Formula & Symmetry & System & Method & Remark & Electron band mass [m_e] \\
\hline
MoSeTe & P$\bar{6}$m2 & - & LDA+SOC & doubtful & 0.48 \\
CuAlSSe & Pmm2 & - & GGA-PBEsol & - & 0.17 \\
SnZnLi$_2$Se$_4$ & I$\bar{4}$ & +1% biaxial strain in the (001) plane & optB88-vdW & - & 0.25 \\
Zn$_2$MgO$_3$ & P3m1 & - & GGA-PBEsol & - & 0.21 \\
Ga3AlN4 & Pm & +1.5% shear strain between [010] and [001] & GGA-PBEsol & - & 0.21 \\
SnTiHf$_2$S$_8$ & - & ultrathin sheet, +1.5% uniaxial strain in its plane, at right angles to a shortest lattice vector, other dimensions held & GGA-PBE & - & 0.37 \\
HfSSe & - & ultrathin sheet, +0.8% uniaxial strain along a shortest lattice vector & GGA-PBE & doubtful & 0.36 \\
SnZnPAs & I2$_1$2$_1$2$_1$ & - & GGA-PBEsol & - & 0.03 \\
TiSiO4 & Pnc2 & -1% biaxial strain in the (001) plane & r²SCAN & - & 2.22 \\
Sn$_2$GeSiO$_8$ & I$\bar{4}$ & +0.8% biaxial strain in the (110) plane & GGA-PBEsol & - & 0.20 \\
ordered Hg$_{0.5}$Zn$_{0.5}$S & P3m1 & - & GLLB-SC & - & 0.12 \\
SnCdSe2 & - & sheet, +0.75% uniaxial strain along a shortest lattice vector & WC & - & 0.32 \\